Relaxed structures from a DFT study of interstitial O in amorphous In-Ga-Zn oxide (In:Ga:Zn = 2:1:3)

They can include metastable forms and reference structures, such as a clean host or a free molecule. Learned potentials proposed many of the starting structures, and made any amorphous part.

A periodic cell (Ga12In24O91Zn36, charge -1, net moment 1 μB), relaxed in r2SCAN:
163
Lattice="12.7144 0 0 0 12.7144 0 0 0 12.7144" pbc="T T T"
Zn 10.056 11.024 0.095
O 1.597 3.025 0.17
O 11.98 11.299 0.206
Zn 7.634 9.223 0.51
O 9.002 12.679 0.574
Zn 4.769 7.454 0.668
O 2.892 7.896 0.676
Zn 12.543 9.386 0.655
O 11.891 1.344 0.752
Zn 9.911 1.709 1.001
In 3.276 4.184 0.968
O 5.529 0.22 1.094
Zn 10.084 7.47 1.071
O 9.588 9.393 1.168
O 2.038 0.322 1.298
Ga 0.246 5.959 1.252
O 6.51 7.854 1.339
Ga 0.19 12.478 1.289
Zn 0.093 2.929 1.408
O 1.426 10.136 1.406
O 11.716 4.585 1.498
O 12.079 7.602 1.522
O 4.858 5.583 1.642
In 7.064 5.803 1.577
Zn 3.896 12.158 1.748
O 7.26 10.573 1.886
O 1.805 5.456 2.054
O 9.076 6.1 2.148
In 7.403 12.652 2.065
In 2.554 8.934 2.714
O 4.066 10.485 2.669
O 6.95 1.852 2.833
O 9.773 2.311 2.88
O 3.529 3.147 2.851
O 12.243 12.386 2.994
Zn 2.263 1.48 3.096
In 10.412 4.402 3.108
In 5.953 9.318 3.051
O 0.822 2.833 3.205
In 9.053 10.111 3.251
Ga 4.815 6.189 3.412
O 4.368 7.958 3.397
O 3.948 0.539 3.511
Zn 10.62 0.652 3.51
Zn 5.125 2.222 3.497
Zn 12.001 7.981 3.525
O 8.977 12.223 3.577
O 6.59 5.809 3.798
O 7.8 8.549 3.801
In 2.135 4.431 3.862
O 1.162 8.083 3.987
Ga 8.028 2.617 4.093
O 11 6.318 4.09
In 8.651 6.712 4.234
O 10.739 9.277 4.181
O 8.7 4.392 4.413
O 6.08 10.838 4.54
O 3.727 5.467 4.681
In 4.045 11.452 4.734
O 2.069 10.744 4.781
In 0.283 11.856 4.849
Zn 12.694 2.471 4.962
O 11.286 3.699 5.016
O 1.284 1.053 5.137
O 6.144 2.878 5.149
O 11.214 0.295 5.438
O 8.776 1.914 5.611
O 1.145 4.395 5.738
Zn 6.422 4.736 5.722
O 3.95 0.698 5.828
In 12.07 5.636 5.75
In 1.504 8.967 5.896
O 8.709 10.55 5.903
In 9.057 12.605 5.93
Zn 3.907 6.786 6.064
O 9.124 7.382 6.192
In 10.274 9.184 6.24
O 12.419 10.328 6.198
Ga 6.809 10.689 6.236
Zn 5.754 1.377 6.334
In 9.574 3.736 6.413
O 3.53 8.597 6.385
O 0.277 7.291 6.562
Ga 2.224 1.369 6.708
O 4.707 11.008 6.749
O 5.673 6.26 6.774
O 7.029 12.549 6.779
O 7.894 4.754 7.13
Zn 11.544 0.978 7.219
O 3.119 2.901 7.288
O 6.566 9.175 7.35
Ga 2.101 4.382 7.355
O 11.007 5.044 7.428
In 7.537 7.176 7.547
O 0.447 1.878 7.723
O 2.947 5.998 7.702
Ga 4.7 9.327 7.679
O 2.284 12.669 7.926
O 9.845 0.027 7.969
O 10.531 2.577 7.958
Ga 4.024 12.145 8.049
Ga 12.55 10.305 8.053
O 1.324 9.235 8.169
O 5.008 1 8.306
O 10.841 9.583 8.254
In 0.976 6.971 8.487
Zn 12.071 3.584 8.588
Zn 6.832 0.438 8.74
O 0.951 4.735 8.799
In 4.767 6.08 8.842
Zn 7.223 4.12 8.871
Zn 10.21 5.948 8.873
Ga 9.421 1.598 8.998
O 7.723 2.198 8.951
Zn 4.022 2.544 9.12
O 4.496 8.162 9.131
O 9.045 7.52 9.184
O 4.197 10.721 9.209
O 12.4 11.687 9.226
Zn 1.092 0.797 9.286
O 6.811 6.158 9.287
O 5.185 4.074 9.523
Zn 10.431 11.702 9.518
O 11.832 6.933 9.593
Zn 2.587 9.443 9.675
O 2.363 2.331 10.119
O 9.175 4.758 10.24
In 10.559 8.604 10.177
O 7.274 12.034 10.211
O 1.914 7.615 10.279
Zn 7.772 10.294 10.475
O 10.072 0.839 10.569
O 12.027 3.391 10.652
In 1.335 4.05 10.912
In 8.048 6.591 10.922
Zn 5.375 8.551 10.856
O 9.708 10.479 10.862
O 2.179 10.697 11.12
Zn 0.296 11.175 11.128
Zn 4.267 11.378 11.08
O 0.592 0.503 11.158
Zn 0.205 7.394 11.229
O 7.35 8.68 11.332
O 4.209 0.525 11.428
O 12.218 9.149 11.42
Zn 8.316 0.389 11.478
Zn 11.681 1.597 11.466
Zn 5.178 4.671 11.482
O 4.956 6.729 11.468
Zn 8.089 3.512 11.716
O 3.02 4.979 11.678
Zn 2.971 6.869 11.659
In 10.815 4.826 11.774
O 7.157 1.86 11.853
O 9.962 6.861 11.941
In 2.352 1.258 12.013
O 0.16 5.697 12.104
O 4.701 9.842 12.125
O 7.128 5.143 12.287
Ga 5.491 1.462 12.444
O 4.733 3.101 12.636
O 9.747 3.264 12.627
Zn 2.767 9.748 12.693

A periodic cell (Ga12In24O91Zn36, charge -1, net moment 1 μB), relaxed in HSE06:
163
Lattice="12.7144 0 0 0 12.7144 0 0 0 12.7144" pbc="T T T"
Zn 10.066 11.034 0.097
O 1.599 3.04 0.183
O 11.998 11.288 0.257
Zn 7.685 9.194 0.532
O 2.966 7.903 0.61
O 9.027 12.699 0.564
O 11.868 1.399 0.745
Zn 4.812 7.403 0.67
Zn 12.488 9.356 0.659
O 5.69 0.189 0.982
Zn 9.902 1.748 1.027
In 3.287 4.191 0.962
Zn 10.089 7.442 1.089
O 9.628 9.39 1.178
O 1.967 0.315 1.267
Ga 0.236 5.961 1.273
O 6.532 7.853 1.346
O 1.49 9.966 1.295
Ga 0.127 12.568 1.284
Zn 0.106 2.96 1.434
O 11.723 4.594 1.569
In 7.074 5.807 1.587
O 12.066 7.596 1.559
O 4.867 5.601 1.654
Zn 4.043 12.207 1.688
O 7.301 10.566 1.878
O 1.809 5.461 2.045
In 7.453 12.644 2.069
O 9.066 6.096 2.184
O 4.133 10.491 2.533
O 6.973 1.837 2.839
O 3.557 3.186 2.835
O 9.786 2.315 2.902
In 2.58 9.112 2.877
Zn 2.312 1.483 3.014
In 5.965 9.357 3.047
O 12.239 12.394 3
O 0.874 2.823 3.214
In 10.413 4.404 3.155
In 9.061 10.107 3.248
O 3.977 0.548 3.356
Ga 4.817 6.236 3.414
O 4.379 8.004 3.394
Zn 5.131 2.192 3.493
Zn 10.61 0.65 3.579
Zn 11.986 7.975 3.57
O 8.985 12.2 3.573
In 2.164 4.434 3.845
O 6.585 5.819 3.793
O 7.805 8.562 3.798
O 1.15 8.141 3.99
Ga 8.035 2.594 4.101
O 10.99 6.317 4.137
In 8.608 6.707 4.237
O 10.719 9.281 4.235
O 8.687 4.376 4.423
O 6.071 10.898 4.497
O 2.146 10.715 4.614
O 3.717 5.503 4.656
In 4.071 11.613 4.694
In 0.335 11.883 4.826
Zn 0.062 2.53 4.991
O 11.298 3.696 5.032
O 1.28 1.041 5.184
O 6.117 2.842 5.168
O 11.192 0.23 5.462
O 8.8 1.899 5.605
O 1.163 4.375 5.726
Zn 6.421 4.702 5.724
In 12.081 5.622 5.768
In 1.505 8.975 5.905
O 8.644 10.563 5.922
In 9.023 12.597 5.971
O 3.915 0.547 6.081
Zn 3.879 6.756 6.091
O 9.049 7.358 6.191
In 10.141 9.158 6.233
O 12.575 10.389 6.181
Ga 6.733 10.704 6.231
Zn 5.676 1.375 6.391
In 9.567 3.734 6.413
O 3.477 8.555 6.434
O 0.351 7.238 6.547
Ga 2.251 1.314 6.74
O 4.747 10.921 6.698
O 5.664 6.231 6.776
O 6.999 12.555 6.802
O 7.885 4.733 7.125
Zn 11.527 1.004 7.186
O 3.098 2.876 7.325
O 6.556 9.15 7.347
Ga 2.085 4.351 7.371
O 10.993 5.05 7.421
In 7.495 7.184 7.557
O 2.953 5.952 7.725
Ga 4.683 9.308 7.68
O 0.407 1.903 7.753
Ga 4 12.19 7.864
O 9.832 0.035 7.982
O 10.509 2.59 7.951
Ga 12.542 10.32 8.019
O 2.208 12.634 7.989
O 10.85 9.55 8.15
O 1.276 9.207 8.185
O 4.997 0.958 8.46
In 0.988 6.967 8.484
Zn 12.068 3.572 8.589
Zn 6.817 0.428 8.778
O 0.944 4.743 8.81
In 4.783 6.051 8.81
O 7.717 2.195 8.924
Zn 7.211 4.103 8.855
Zn 10.203 5.962 8.866
Ga 9.405 1.61 8.983
O 4.511 8.125 9.122
O 4.097 10.727 9.108
Zn 4.02 2.52 9.152
O 9.048 7.55 9.195
Zn 1.091 0.833 9.303
O 6.82 6.168 9.294
O 12.366 11.61 9.276
O 5.185 4.081 9.528
O 11.832 6.955 9.572
Zn 2.55 9.472 9.641
Zn 10.432 11.769 9.556
In 10.594 8.643 10.099
O 2.35 2.341 10.161
O 9.189 4.778 10.235
O 7.274 12.015 10.244
O 1.899 7.633 10.28
Zn 7.814 10.284 10.465
O 10.054 0.87 10.564
O 12.028 3.418 10.66
Zn 5.416 8.495 10.811
O 9.733 10.472 10.848
In 1.329 4.053 10.925
In 8.075 6.594 10.918
Zn 4.206 11.43 10.928
O 0.555 0.504 11.158
Zn 0.184 7.381 11.216
O 2.18 10.688 11.178
Zn 0.28 11.172 11.155
O 7.34 8.688 11.342
O 12.197 9.139 11.424
Zn 8.294 0.411 11.49
O 4.152 0.507 11.535
Zn 11.658 1.632 11.458
Zn 5.202 4.665 11.48
O 4.977 6.71 11.481
Zn 3.009 6.857 11.582
Zn 8.102 3.537 11.731
O 3.006 4.979 11.688
O 7.142 1.906 11.761
In 10.807 4.838 11.763
In 2.298 1.257 12.037
O 9.951 6.829 11.97
O 4.599 9.827 11.994
O 0.134 5.703 12.128
O 7.154 5.171 12.304
Ga 5.508 1.48 12.415
O 9.76 3.288 12.629
O 4.759 3.12 12.65
Zn 2.801 9.679 12.664

A periodic cell (Ga12In24O91Zn36, charge -1, net moment 1 μB), relaxed in HSE06:
163
Lattice="12.7144 0 0 0 12.7144 0 0 0 12.7144" pbc="T T T"
Zn 10.069 11.022 0.082
O 1.604 3.018 0.171
O 11.994 11.297 0.217
Zn 7.614 9.223 0.505
O 9.007 12.683 0.567
Zn 4.77 7.428 0.669
O 2.896 7.875 0.674
Zn 12.553 9.376 0.656
O 11.896 1.349 0.754
Zn 9.922 1.721 1.011
In 3.282 4.181 0.964
O 5.544 0.234 1.109
Zn 10.093 7.465 1.06
O 9.576 9.393 1.153
O 2.026 0.318 1.3
Ga 0.233 5.942 1.257
O 6.506 7.856 1.342
Ga 0.182 12.489 1.299
Zn 0.106 2.931 1.42
O 1.442 10.103 1.399
O 12.079 7.589 1.533
O 11.725 4.572 1.554
O 4.879 5.571 1.648
In 7.076 5.829 1.579
Zn 3.917 12.161 1.775
O 7.249 10.576 1.885
O 1.801 5.439 2.048
In 7.416 12.648 2.052
O 9.074 6.109 2.167
In 2.568 8.909 2.692
O 4.058 10.475 2.684
O 6.973 1.833 2.839
O 3.549 3.153 2.84
O 9.786 2.31 2.888
O 12.249 12.388 3.006
Zn 2.289 1.478 3.084
In 10.413 4.409 3.134
In 5.954 9.324 3.056
O 0.863 2.83 3.208
In 9.051 10.103 3.213
Ga 4.833 6.19 3.407
O 4.382 7.955 3.375
O 3.949 0.539 3.549
Zn 10.607 0.631 3.533
Zn 5.142 2.208 3.492
Zn 12.002 7.983 3.536
O 8.972 12.195 3.565
In 2.163 4.431 3.849
O 6.606 5.823 3.794
O 7.804 8.561 3.787
O 1.166 8.128 3.981
Ga 8.047 2.606 4.087
O 10.998 6.321 4.12
In 8.649 6.732 4.231
O 10.709 9.267 4.178
O 8.702 4.384 4.412
O 6.057 10.814 4.555
O 3.729 5.485 4.665
In 4.037 11.444 4.733
O 2.07 10.776 4.831
In 0.285 11.865 4.857
Zn 0.012 2.509 4.951
O 11.292 3.707 5.021
O 6.157 2.877 5.144
O 1.262 1.054 5.171
O 11.198 0.265 5.45
O 8.791 1.906 5.605
O 1.159 4.394 5.718
Zn 6.458 4.738 5.714
O 3.949 0.716 5.832
In 12.082 5.633 5.755
In 1.512 8.976 5.891
O 8.692 10.569 5.938
In 9.05 12.605 5.947
Zn 3.915 6.786 6.071
O 9.083 7.404 6.186
In 10.235 9.196 6.219
O 12.426 10.325 6.182
Ga 6.795 10.699 6.242
Zn 5.777 1.385 6.335
In 9.579 3.734 6.405
O 3.527 8.599 6.39
O 0.345 7.253 6.545
Ga 2.18 1.382 6.737
O 4.699 11.021 6.749
O 5.691 6.265 6.772
O 7.025 12.556 6.78
O 7.911 4.745 7.126
Zn 11.526 0.99 7.208
O 3.095 2.901 7.295
Ga 2.102 4.395 7.344
O 11.007 5.049 7.414
O 6.554 9.192 7.364
In 7.523 7.207 7.55
O 0.43 1.872 7.743
O 2.967 5.987 7.704
Ga 4.688 9.335 7.683
O 2.289 12.683 7.935
O 9.835 0.043 7.976
O 10.524 2.589 7.953
Ga 12.538 10.293 8.03
Ga 4.021 12.146 8.051
O 1.308 9.223 8.16
O 10.841 9.556 8.209
O 5 0.997 8.302
In 0.979 6.968 8.482
Zn 12.074 3.587 8.582
Zn 6.825 0.445 8.751
O 0.959 4.739 8.793
In 4.786 6.084 8.82
Zn 7.253 4.133 8.873
Zn 10.2 5.963 8.852
Ga 9.419 1.614 8.996
O 7.724 2.199 8.956
Zn 4.021 2.558 9.112
O 4.493 8.153 9.125
O 9.045 7.541 9.185
O 4.18 10.714 9.195
O 12.393 11.651 9.229
Zn 1.103 0.802 9.299
O 6.821 6.18 9.282
O 5.185 4.096 9.515
Zn 10.44 11.74 9.53
O 11.828 6.944 9.567
Zn 2.567 9.427 9.666
O 2.369 2.331 10.134
In 10.575 8.622 10.135
O 9.175 4.772 10.216
O 7.285 12.03 10.207
O 1.891 7.597 10.276
Zn 7.797 10.287 10.449
O 10.07 0.856 10.564
O 12.036 3.397 10.646
O 9.722 10.477 10.84
In 1.336 4.04 10.914
In 8.062 6.596 10.913
Zn 5.377 8.537 10.854
O 2.172 10.674 11.114
Zn 0.299 11.166 11.13
Zn 4.237 11.368 11.068
O 0.592 0.5 11.157
Zn 0.176 7.369 11.217
O 7.35 8.681 11.321
O 12.192 9.125 11.43
Zn 8.308 0.401 11.475
O 4.185 0.51 11.475
Zn 11.685 1.604 11.468
Zn 5.168 4.677 11.473
O 4.946 6.721 11.472
Zn 2.966 6.862 11.648
In 10.799 4.821 11.736
O 2.998 4.974 11.69
Zn 8.071 3.516 11.787
O 7.141 1.862 11.859
O 9.955 6.826 11.945
In 2.337 1.254 12.024
O 0.128 5.679 12.114
O 4.692 9.835 12.109
O 7.146 5.168 12.298
Ga 5.479 1.462 12.457
O 4.736 3.111 12.632
O 9.764 3.266 12.613
Zn 2.773 9.727 12.687

A periodic cell (Ga12In24O91Zn36, charge -2), relaxed in r2SCAN:
163
Lattice="12.7144 0 0 0 12.7144 0 0 0 12.7144" pbc="T T T"
Zn 10.051 11.02 0.106
O 1.599 3.04 0.178
O 11.97 11.3 0.2
Zn 7.652 9.211 0.521
Zn 12.549 9.385 0.649
O 9.014 12.687 0.572
Zn 4.763 7.454 0.692
O 2.907 7.939 0.666
O 11.887 1.349 0.756
O 5.64 0.182 0.981
Zn 9.917 1.712 1.012
In 3.286 4.189 0.971
Zn 10.091 7.471 1.081
O 9.602 9.389 1.184
O 2.012 0.32 1.255
Ga 0.254 5.966 1.262
O 6.509 7.856 1.345
Ga 0.189 12.47 1.284
Zn 0.101 2.924 1.419
O 1.419 10.155 1.393
O 11.725 4.587 1.505
O 12.083 7.604 1.53
In 7.061 5.804 1.581
O 4.856 5.6 1.655
Zn 3.985 12.18 1.677
O 7.288 10.564 1.882
O 1.809 5.462 2.065
In 7.418 12.646 2.072
O 9.074 6.103 2.158
O 4.095 10.487 2.599
In 2.555 9.004 2.739
O 6.954 1.855 2.828
O 9.782 2.309 2.888
O 3.544 3.175 2.852
Zn 2.293 1.473 3.049
In 5.942 9.346 3.048
O 12.243 12.379 2.993
In 10.417 4.397 3.115
O 0.843 2.816 3.21
In 9.035 10.111 3.277
O 3.966 0.54 3.35
Ga 4.812 6.21 3.426
O 4.363 7.977 3.419
Zn 10.631 0.654 3.533
Zn 5.114 2.177 3.499
Zn 12.002 7.978 3.534
O 8.987 12.227 3.575
O 6.584 5.801 3.804
O 7.778 8.545 3.814
In 2.146 4.423 3.868
O 1.16 8.103 3.98
Ga 8.025 2.607 4.094
O 11.008 6.308 4.093
In 8.632 6.705 4.237
O 10.723 9.258 4.191
O 8.699 4.384 4.41
O 6.113 10.923 4.473
O 3.728 5.471 4.689
O 2.106 10.736 4.725
In 4.061 11.586 4.681
In 0.311 11.862 4.841
Zn 0.017 2.486 4.988
O 11.296 3.692 5.02
O 1.287 1.047 5.16
O 6.113 2.851 5.165
O 11.206 0.266 5.447
O 8.784 1.913 5.606
O 1.153 4.378 5.748
Zn 6.394 4.709 5.73
In 12.078 5.628 5.756
In 1.512 8.979 5.892
O 8.683 10.545 5.876
In 9.032 12.6 5.94
O 3.921 0.548 6.067
Zn 3.891 6.763 6.091
O 9.115 7.36 6.193
In 10.237 9.174 6.237
O 12.448 10.338 6.185
Ga 6.758 10.694 6.212
Zn 5.678 1.382 6.385
In 9.57 3.736 6.414
O 3.49 8.552 6.454
O 0.301 7.277 6.55
Ga 2.256 1.317 6.727
O 4.768 10.918 6.672
O 5.662 6.235 6.786
O 7.014 12.549 6.79
O 7.881 4.742 7.121
Zn 11.54 0.983 7.208
O 3.119 2.877 7.313
O 6.58 9.146 7.332
Ga 2.095 4.348 7.382
O 11.002 5.044 7.427
In 7.526 7.167 7.55
O 0.421 1.901 7.74
O 2.947 5.965 7.728
Ga 4.704 9.321 7.694
Ga 4.014 12.19 7.85
O 9.835 0.025 7.972
O 10.521 2.58 7.958
Ga 12.532 10.316 8.04
O 2.213 12.628 7.975
O 1.29 9.23 8.173
O 10.83 9.568 8.225
O 5.02 0.976 8.426
In 0.993 6.975 8.48
Zn 12.07 3.566 8.598
Zn 6.83 0.424 8.757
O 0.937 4.738 8.81
O 7.719 2.202 8.916
Zn 7.185 4.1 8.852
Zn 10.222 5.942 8.884
In 4.768 6.076 8.861
Ga 9.409 1.599 8.991
O 4.537 8.153 9.147
O 4.139 10.741 9.092
Zn 4.027 2.506 9.161
O 9.05 7.513 9.188
O 12.357 11.666 9.241
Zn 1.083 0.804 9.291
O 6.823 6.13 9.293
O 5.174 4.07 9.539
Zn 10.404 11.717 9.538
O 11.842 6.94 9.588
Zn 2.564 9.489 9.649
O 2.347 2.351 10.135
In 10.568 8.607 10.165
O 7.307 12.024 10.218
O 9.202 4.762 10.258
O 1.931 7.632 10.27
Zn 7.769 10.283 10.498
O 10.061 0.855 10.569
O 12.024 3.403 10.67
In 1.335 4.066 10.924
In 8.056 6.589 10.925
Zn 5.373 8.56 10.877
O 9.709 10.466 10.869
Zn 4.242 11.419 10.946
O 0.564 0.513 11.148
O 2.169 10.72 11.111
Zn 0.286 11.181 11.124
Zn 0.223 7.399 11.22
O 7.359 8.666 11.348
O 4.185 0.542 11.435
O 12.219 9.143 11.421
Zn 8.31 0.396 11.493
Zn 11.668 1.608 11.471
Zn 5.19 4.679 11.491
O 4.968 6.734 11.486
Zn 8.111 3.526 11.692
O 3.021 5 11.691
Zn 2.981 6.894 11.662
O 7.156 1.892 11.766
In 10.822 4.833 11.798
In 2.325 1.256 12.013
O 9.967 6.863 11.953
O 0.166 5.711 12.113
O 4.704 9.917 12.054
O 7.14 5.149 12.295
Ga 5.508 1.472 12.399
O 4.759 3.115 12.649
O 9.741 3.278 12.654
Zn 2.802 9.802 12.696

A periodic cell (Ga12In24O91Zn36, charge -2), relaxed in HSE06:
163
Lattice="12.7144 0 0 0 12.7144 0 0 0 12.7144" pbc="T T T"
Zn 10.065 11.015 0.087
O 1.604 3.036 0.179
O 11.983 11.302 0.204
Zn 7.628 9.213 0.518
Zn 12.56 9.377 0.646
O 9.02 12.688 0.564
Zn 4.758 7.438 0.698
O 2.903 7.921 0.67
O 11.893 1.356 0.755
O 5.656 0.2 0.996
Zn 9.929 1.722 1.021
In 3.288 4.192 0.965
Zn 10.097 7.466 1.073
O 9.588 9.39 1.169
O 1.995 0.322 1.255
Ga 0.24 5.953 1.267
Ga 0.177 12.482 1.294
Zn 0.111 2.928 1.432
O 6.502 7.861 1.355
O 1.43 10.13 1.392
O 12.081 7.594 1.542
O 11.73 4.577 1.557
In 7.067 5.831 1.58
O 4.872 5.591 1.66
Zn 4.019 12.171 1.696
O 7.274 10.57 1.885
O 1.802 5.446 2.059
In 7.438 12.644 2.058
O 9.066 6.112 2.176
O 4.093 10.477 2.607
In 2.566 8.989 2.724
O 6.977 1.837 2.834
O 3.561 3.179 2.836
O 9.796 2.307 2.896
Zn 2.316 1.475 3.011
O 12.249 12.383 3.005
In 10.421 4.404 3.144
In 5.942 9.353 3.059
O 0.877 2.814 3.216
In 9.037 10.103 3.235
O 3.974 0.536 3.362
Ga 4.826 6.213 3.421
O 4.375 7.976 3.401
Zn 5.132 2.172 3.493
Zn 12.002 7.98 3.547
Zn 10.62 0.635 3.561
O 8.984 12.2 3.563
O 6.597 5.813 3.8
O 7.784 8.56 3.804
In 2.169 4.421 3.852
O 1.163 8.145 3.975
Ga 8.052 2.593 4.085
O 11.007 6.312 4.123
In 8.621 6.718 4.231
O 10.694 9.251 4.194
O 8.7 4.373 4.409
O 6.084 10.904 4.494
O 3.727 5.486 4.67
In 4.055 11.585 4.692
O 2.116 10.761 4.753
In 0.32 11.872 4.846
Zn 0.059 2.525 4.994
O 11.303 3.697 5.026
O 1.273 1.044 5.19
O 6.119 2.842 5.163
O 11.192 0.238 5.463
O 8.802 1.902 5.599
O 1.167 4.374 5.729
Zn 6.425 4.701 5.722
In 12.088 5.625 5.762
In 1.522 8.988 5.886
O 8.661 10.564 5.916
In 9.027 12.599 5.962
O 3.927 0.544 6.072
Zn 3.892 6.756 6.096
O 9.067 7.37 6.184
In 10.181 9.174 6.215
O 12.476 10.341 6.166
Ga 6.742 10.703 6.226
Zn 5.683 1.373 6.382
In 9.575 3.734 6.405
O 0.369 7.237 6.533
O 3.488 8.55 6.456
Ga 2.272 1.311 6.722
O 4.765 10.922 6.69
O 5.675 6.233 6.782
O 7.01 12.556 6.795
O 7.893 4.727 7.116
Zn 11.527 0.997 7.201
O 3.104 2.876 7.317
O 6.569 9.153 7.347
Ga 2.09 4.351 7.374
O 10.998 5.051 7.413
In 7.507 7.189 7.554
O 2.963 5.947 7.728
Ga 4.692 9.319 7.699
O 0.401 1.913 7.752
Ga 4.01 12.188 7.861
O 9.825 0.043 7.98
O 10.505 2.595 7.954
Ga 12.52 10.302 8.012
O 2.219 12.646 7.983
O 1.273 9.215 8.164
O 10.83 9.536 8.168
O 5.008 0.967 8.444
In 1 6.971 8.474
Zn 12.074 3.567 8.591
Zn 6.823 0.43 8.769
O 0.945 4.744 8.806
In 4.786 6.072 8.832
O 7.717 2.202 8.933
Zn 7.212 4.112 8.855
Zn 10.212 5.952 8.869
Ga 9.406 1.615 8.991
O 4.54 8.134 9.139
O 4.115 10.729 9.091
Zn 4.03 2.522 9.152
O 9.051 7.532 9.191
O 12.344 11.62 9.242
Zn 1.106 0.849 9.289
O 6.832 6.15 9.289
O 5.178 4.091 9.534
Zn 10.412 11.756 9.55
O 11.839 6.951 9.561
Zn 2.534 9.484 9.643
In 10.586 8.628 10.115
O 2.356 2.361 10.152
O 9.197 4.77 10.24
O 7.314 12.017 10.218
O 1.908 7.619 10.268
Zn 7.792 10.274 10.471
O 10.058 0.871 10.566
O 12.031 3.412 10.664
O 9.722 10.463 10.843
In 1.333 4.063 10.928
In 8.071 6.594 10.917
Zn 5.373 8.547 10.873
Zn 4.21 11.409 10.947
O 0.565 0.52 11.131
O 2.157 10.703 11.114
Zn 0.286 11.186 11.118
Zn 0.193 7.376 11.206
O 7.358 8.667 11.339
O 12.188 9.119 11.43
Zn 8.299 0.408 11.489
O 4.16 0.526 11.489
Zn 11.672 1.616 11.469
Zn 5.18 4.692 11.486
O 4.956 6.732 11.502
Zn 8.095 3.532 11.749
O 2.998 5 11.701
Zn 2.976 6.894 11.653
O 7.141 1.896 11.778
In 10.807 4.826 11.768
In 2.307 1.256 12.021
O 9.957 6.822 11.963
O 4.692 9.906 12.044
O 0.135 5.696 12.123
O 7.153 5.173 12.303
Ga 5.494 1.478 12.411
O 4.759 3.127 12.644
O 9.758 3.277 12.64
Zn 2.8 9.78 12.691

A periodic cell (Ga12In24O90Zn36), relaxed in r2SCAN:
162
Lattice="12.7144 0 0 0 12.7144 0 0 0 12.7144" pbc="T T T"
Zn 10.08 11.018 0.125
O 1.62 3.018 0.192
O 12.002 11.279 0.258
Zn 7.678 9.209 0.532
Zn 4.797 7.42 0.634
O 9.019 12.697 0.593
O 2.929 7.883 0.687
Zn 12.56 9.36 0.698
O 11.881 1.341 0.769
Zn 9.919 1.735 1.004
In 3.314 4.145 1.015
O 5.605 0.22 1.058
Zn 10.112 7.441 1.082
O 9.633 9.369 1.18
O 2.089 0.325 1.32
Ga 0.287 5.921 1.272
O 6.523 7.841 1.331
Ga 0.244 12.485 1.282
Zn 0.134 2.899 1.433
O 1.46 10.113 1.404
O 11.75 4.549 1.518
O 12.109 7.562 1.538
O 4.874 5.576 1.65
In 7.084 5.793 1.598
Zn 3.981 12.207 1.801
O 7.324 10.554 1.917
O 1.831 5.403 2.098
In 7.423 12.625 2.096
O 9.1 6.074 2.162
O 4.127 10.452 2.615
In 2.578 8.908 2.717
O 6.952 1.794 2.914
O 9.782 2.302 2.912
O 3.582 3.115 2.919
In 6 9.264 3.039
O 12.331 12.424 3.011
Zn 2.35 1.454 3.128
In 10.445 4.42 3.114
O 0.861 2.76 3.232
In 9.106 10.071 3.286
Zn 10.666 0.609 3.42
Ga 4.819 6.172 3.421
O 4.39 7.947 3.439
Zn 12.049 7.949 3.534
O 9.049 12.203 3.594
O 3.976 0.485 3.669
Zn 5.145 2.147 3.697
O 6.605 5.807 3.805
O 7.847 8.508 3.785
In 2.168 4.387 3.92
Ga 8.105 2.616 4.049
O 1.207 8.032 4.01
O 11.004 6.314 4.116
O 10.82 9.269 4.199
In 8.673 6.687 4.259
O 8.734 4.378 4.418
O 6.133 10.77 4.546
In 4.077 11.328 4.643
O 3.753 5.475 4.724
O 2.072 10.704 4.699
Zn 12.576 2.327 4.85
In 0.362 11.893 4.871
O 11.3 3.69 5.034
O 6.173 2.929 5.236
O 1.339 1.083 5.274
O 11.29 0.443 5.406
O 8.677 1.886 5.673
Zn 6.387 4.804 5.732
O 1.169 4.471 5.773
In 12.094 5.637 5.766
O 8.799 10.497 5.847
In 1.504 8.978 5.897
In 9.17 12.547 5.888
Zn 3.939 6.883 6.045
O 9.126 7.386 6.22
O 12.463 10.412 6.231
Ga 6.911 10.705 6.209
O 3.562 8.708 6.35
In 10.37 9.128 6.256
In 9.579 3.779 6.418
Zn 6.772 1.745 6.641
O 0.167 7.374 6.584
O 4.604 11.221 6.66
O 5.681 6.345 6.78
O 7.176 12.482 6.862
Ga 1.891 1.558 6.955
O 7.882 4.762 7.128
Zn 11.493 1.032 7.251
O 3.067 2.923 7.289
Ga 2.138 4.479 7.369
O 11.015 5.063 7.45
O 6.538 9.285 7.367
In 7.514 7.266 7.55
O 2.951 6.098 7.7
Ga 4.673 9.491 7.663
O 2.239 0.027 7.92
O 9.908 0.003 7.943
O 0.322 1.903 7.941
O 10.455 2.615 7.978
Ga 3.992 12.273 8.037
Ga 12.596 10.332 8.083
O 1.353 9.236 8.176
O 5.005 1.061 8.298
O 10.894 9.59 8.265
In 0.926 6.995 8.496
O 7.613 2.125 8.577
Zn 12.012 3.64 8.647
Zn 6.683 0.301 8.85
O 0.961 4.758 8.814
Ga 9.322 1.563 8.922
Zn 7.223 4.193 8.885
Zn 10.167 5.972 8.867
In 4.747 6.178 8.882
Zn 4.043 2.573 9.126
O 4.452 8.28 9.12
O 4.236 10.82 9.139
O 9.046 7.555 9.203
O 6.791 6.261 9.279
O 12.436 11.685 9.294
Zn 1.07 0.694 9.412
O 5.195 4.13 9.506
Zn 10.46 11.728 9.544
O 11.804 6.914 9.627
Zn 2.642 9.369 9.681
O 2.367 2.318 10.129
O 9.069 4.723 10.2
In 10.581 8.62 10.179
O 1.894 7.572 10.29
O 7.287 12.003 10.286
O 10.023 0.892 10.52
Zn 7.809 10.268 10.506
O 12.014 3.395 10.686
In 1.351 4.044 10.928
In 8.033 6.598 10.932
Zn 5.39 8.572 10.852
O 9.739 10.498 10.879
Zn 4.274 11.372 11.05
O 2.214 10.652 11.091
Zn 0.33 11.11 11.189
O 0.603 0.471 11.277
Zn 0.195 7.37 11.259
O 4.23 0.515 11.412
O 4.926 6.741 11.396
O 7.365 8.667 11.362
Zn 8.334 0.394 11.514
Zn 11.678 1.583 11.467
Zn 5.153 4.664 11.479
O 12.221 9.13 11.456
O 7.135 1.884 11.653
Zn 8.058 3.545 11.728
O 3.039 4.959 11.722
Zn 2.94 6.847 11.69
In 10.809 4.816 11.798
In 2.403 1.27 12.043
O 9.952 6.804 11.957
O 0.177 5.671 12.125
O 4.727 9.858 12.113
O 7.094 5.165 12.298
Ga 5.529 1.449 12.405
O 4.749 3.076 12.637
O 9.694 3.307 12.679
Zn 2.815 9.753 12.709
